Simulation summary

Q: What does rVV10 give for a (11-20)-oriented PbSnSSe surface [R3m] (8.4 Å thick) (remark: doubtful: it includes the strain energy of another functional's geometry)?
A: The surface formation energy is 0.4 J/m2.

Q: What does DFT-PBE give for an isolated sheet of WMoSe2Te2?
A: The hole eff. mass (directional harmonic avg.) is 0.662 mₑ.